r2SCAN+rVV10 gives Cs1 S3 (space group P-1) an electron band mass of 2.40 m₀.